First-principles data

With PBE+D3(BJ), we obtain for a free-standing 2D crystal of ScSbSe2Te [R3m, rhombohedral] (layer count 2) (remark: doubtful) a work function φ of 6.02 eV.

Calculations on the (010) NbMo surface [Cmmm, orthorhombic] (slab thickness = 11.5 Å) with PBEsol yield a work function φ of 4.59 eV.